| Crystal | Space group | Theory | Remark | Result |
|---|---|---|---|---|
| Pd3Zr3Ti2HfMg3 | Cmm2 | GGA-PBEsol | doubtful: it relaxed to a cell whose proportions differ from the given one's by over 8% | compression modulus 94 GPa |
| PdFe4Zr | F-43m | rev-vdW-DF2 | - | mean atomic volume 13.2 Å^3/atom |
| Na2SeI4 | I4/mmm | DSH | - | theoretical minimum direct band gap 3.081 eV |
| Au5W | Cmmm | r²SCAN | - | formation energy from the elements 0.40 eV/atom |